Formula; Space group; Theory; Enthalpy of formation [eV atom⁻¹]
cubic RaRbF6; Pm-3; r²SCAN+SOC; -2.1
monoclinic PtNb3Ta; Cm; GGA-PBEsol; -0.3